r²SCAN+rVV10 predicts that wurtzite AlN with In on 8.33% of the cation sites and Gd on 8.33% of the cation sites (stress-free, one quasi-random Al40In4Gd4N48 cell) has a mean Born effective charge of N (perpendicular to c) of -2.64 e and a mean Born effective charge of N (along c) of -2.77 e.